- HfTiNiSi2 (space group I-4m2), (100) surface, 9.5 Å film: r²SCAN workfunction 4.1 eV
- NiCu (space group Pnma), (100) surface, 3.5 Å film: HSEsol (remark: doubtful) workfunction 4.7 eV
- orthorhombic Sc2NiAs (space group #38), (010) surface, slab thickness = 3.7 Å: r²SCAN workfunction 3.4 eV
- trigonal Mg6Pt2Ag (space group #164), (10-10) surface, slab thickness = 8.0 Å: r²SCAN workfunction 3.8 eV
- WMoTe4, Nb_W defect in a sheet, site fraction 1/6: HSE06 workfunction 5.0 eV
- tetragonal Mg3IrAu2 (space group #123), (101) surface, slab thickness = 15.0 Å: PBEsol workfunction 4.0 eV
- monoclinic Y5HfN6 (space group #12), (010) surface, slab thickness = 10.1 Å: PBEsol workfunction 2.6 eV
- tetragonal CrCuAl (space group #129), (100) surface, slab thickness = 8.8 Å: HSE06 workfunction 3.9 eV
- monoclinic Ir3Cu4Al3 (space group #10), (100) surface, slab thickness = 11.3 Å: r2SCAN+SOC workfunction 4.6 eV
- RhPt2Zn, film, in (100) orientation,, thickness ≈ 8 Å, indexed as {110} in the underlying tetragonal cell, Ir substituted for the outermost Pt: r²SCAN workfunction 5.2 eV
- orthorhombic TiV5 (space group #65), (100) surface, slab thickness = 4.3 Å: PBEsol workfunction 4.4 eV
- tetragonal ScAuAg (space group #107), (110) surface, slab thickness = 9.9 Å: r2SCAN+SOC workfunction 4.1 eV